DFT results

dielectric-dependent r2SCAN hybrid on r2SCAN geometries run on InP (indium phosphide) in F-43m, #216, Sb_P at the In core of the 30° Shockley partial dislocation, Burgers vector 1/6⟨112⟩, line along ⟨110⟩, glide plane (111), core structure: glide set, with its core atoms paired along the line, one defect per 16.7 Å of line (remark: the same calculation in r2SCAN missed its lab check in Si) finished: binding energy to the dislocation (positive if they attract, charge 0) = 0.34 eV
HSE06 on r2SCAN geometries run on GaAs (gallium arsenide) in F-43m, #216, substitutional Te on the As site at the Ga-core undissociated 60° dislocation, Burgers vector 1/2⟨110⟩, line along ⟨110⟩, glide plane (111), core structure: glide set, with a 5/7 ring and a single period, one defect per 16.0 Å of line (remark: the same calculation in r2SCAN missed its lab check in Si; includes the potential of a charged line, which depends on the cell) finished: binding energy to the dislocation (positive if they attract, charge +1) = 0.29 eV
HSE06 on r2SCAN geometries run on SiC in F-43m, #216, Mg substituting for Si at the Si core of a 90° Shockley partial, Burgers vector 1/6⟨112⟩, line along ⟨110⟩, glide plane (111), core structure: glide set, with the double-period reconstruction, one defect per 12.3 Å of line (remark: the same calculation in r2SCAN missed its lab check in Si) finished: binding energy to the dislocation (positive if they attract, Fermi level at mid-gap, charge 0 at the core and -1 in the bulk) = 2.81 eV, binding energy to the dislocation (positive if they attract, charge +1) = 3.59 eV, binding energy to the dislocation (positive if they attract, charge 0) = 3.13 eV, binding energy to the dislocation (positive if they attract, charge -2) = 1.30 eV
DFT-r2SCAN run on AlN (aluminum nitride) in P6_3mc, #186, Mg interstitial at the c-type screw TD, screw dislocation, b = [0001], line parallel to b, lowest-energy core configuration found, 1 defect per 10.0 Å of dislocation length (remark: this method missed its lab check in Si; the core shifts or is rebuilt, so it depends on the defects' spacing) finished: binding energy to the dislocation (positive if they attract, Fermi level at mid-gap, charge 0 at the core and +2 in the bulk) = 6.34 eV, binding energy to the dislocation (positive if they attract, charge +2) = 4.37 eV, binding energy to the dislocation (positive if they attract, charge +1) = 7.59 eV, binding energy to the dislocation (positive if they attract, charge 0) = 9.70 eV, binding energy to the dislocation (positive if they attract, charge -1) = 11.43 eV
dielectric-dependent r2SCAN hybrid on r2SCAN geometries run on Si in Fd-3m, #227, arsenic on the silicon site at the undissociated screw dislocation, Burgers vector 1/2⟨110⟩, line along ⟨110⟩, core structure: glide set, reconstructed with a double period, one defect per 15.4 Å of line (remark: the same calculation in r2SCAN missed its lab check) finished: binding energy to the dislocation (positive if they attract, charge +1) = 0.09 eV
HSE06 on r2SCAN geometries run on Ge in Fd-3m, #227, Pd dopant on the Ge lattice site at the Shockley partial with 90° between its line and Burgers vector, Burgers vector 1/6⟨112⟩, line along ⟨110⟩, glide plane (111), core structure: glide set, with the double-period reconstruction, one defect per 16.1 Å of line (remark: the same calculation in r2SCAN missed its lab check in Si; an electronic state is unsure) finished: binding energy to the dislocation (positive if they attract, Fermi level at mid-gap, charge -2 at the core and 0 in the bulk) = 1.25 eV, binding energy to the dislocation (positive if they attract, charge 0) = 1.09 eV, binding energy to the dislocation (positive if they attract, charge -1) = 1.21 eV
DFT-r2SCAN run on GaN (gallium nitride) in P6_3mc, #186, Be interstitial at a threading edge dislocation, Burgers vector 1/3⟨11-20⟩, line along [0001], glide plane (1-100), core structure: 8 ring, one defect per 10.4 Å of line (remark: this method missed its lab check in Si; the clean core has a lower form, which was corrected for; the core shifts or is rebuilt, so it depends on the defects' spacing) finished: binding energy to the dislocation (positive if they attract, Fermi level at mid-gap, charge 0 at the core and +2 in the bulk) = 4.39 eV, binding energy to the dislocation (positive if they attract, charge +2) = 3.26 eV